Simulation summary

Formula & Symmetry & Case & Theory & Remark & Energy of substitution [eV] \\
\hline
rock-salt TaC & - & substitutional O impurity at the C site, 1 in 16 & optB88-vdW & doubtful: it includes the strain energy of another functional's geometry & -2.67 \\
orthorhombic Pd₂SiGe & #26 & substitutional Ga impurity at the Si site, 1 in 8 & r²SCAN & doubtful: it includes the strain energy of another functional's geometry & -0.53 \\